[PBEsol] Bi/AlN(10-10) (single adatom, bare surface) (remark: the same calculation in r2SCAN+rVV10 missed its lab check on barriers): hopping diffusion barrier E_hop along the lowest-barrier direction = 0.441 eV, hopping diffusion barrier E_hop along the next-easiest direction after the easiest = 1.474 eV
[r²SCAN+rVV10] single Sb adatom on F-terminated Si(111) (one F per surface Si atom) (remark: this method missed its lab check on barriers; the adatom is metastable, as it's lower once it enters or rearranges the surface; an idealized termination): hopping diffusion barrier E_hop along the lowest-barrier direction = 0.011 eV
[rev-vdW-DF2] Si/TiC(100) (single adatom, bare surface) (remark: the same calculation in r2SCAN+rVV10 missed its lab check on barriers): hopping diffusion barrier E_hop along the lowest-barrier direction = 0.245 eV
[rev-vdW-DF2] Ru/GaAs(110) (single adatom, bare surface) (remark: the same calculation in r2SCAN+rVV10 missed its lab check on barriers; the adatom is only metastable, as it can enter the surface; a lower site may have been missed; the adatom is metastable, as it's lower once it enters or rearranges the surface; it may sink or react before it hops; it lies within the top layers, so is no ordinary adatom; assumes that the spin changes freely along the path; functionals disagree on its spin): hopping diffusion barrier E_hop along the lowest-barrier direction = 0.966 eV
[PBEsol] single Co adatom on the Ru(0001) surface whose outermost layer is one-quarter Cu (remark: not checked against measurements; the added element's arrangement is assumed): hopping diffusion barrier E_hop along the lowest-barrier direction = 0.793 eV